Computed values

[HSE06@PBE] Rb3As5O9 in P31m, trigonal: calculated largest Eg near the Fermi energy = 4.205 eV, calculated energy gap between occupied and unoccupied states = 4.205 eV